First-principles data

Compound; Space group; Case; Functional; Work function [eV]
CaGa2Al2; P4/nmm; (100) facet, slab thickness = 8.6 Å; hybrid DFT (HSE06); 3.9
TiNb3C2N2; I4/mmm; (100) surface, 10.9 Å film; DFT-LDA; 3.9
SrPdAl3; I4mm; (100) surface, 10.8 Å film; DFT (r2SCAN); 3.8
Y3PtPd2Sn3; P-62m; (10-10) surface, 6.4 Å film; DFT (r2SCAN); 3.2
Co3Ni; I4/mmm; (100) facet, slab thickness = 3.5 Å; DFT (r2SCAN); 4.5
BaNi3; R-3m; (11-20) facet, slab thickness = 4.1 Å; DFT-LDA; 2.9
SrAgZn2In; Imm2; (100) facet, slab thickness = 8.6 Å; DFT (PBEsol); 3.4
UFeSi; Pnma; (010) facet, slab thickness = 7.7 Å; SOGGA; 4.2